Calculated properties

## Sc2InAlN4 (Pm)
r2SCAN meta-GGA results
enthalpy of formation: -1.34 eV/atom

## CoPd3Ni4 (P4/mmm)
HSE06 hybrid DFT results
remark: doubtful: the cell isn't fully relaxed
magnetic moment: 0.93 μ_B/atom

## V3Sb (Pm-3n), constrained to the V3Ge lattice
HSE12s results
remark: without LO-TO splitting
ω_max(Γ): 347 cm^-1

## TiW2 (P-3m1)
RPA@r2SCAN results
enthalpy of formation: -0.04 eV/atom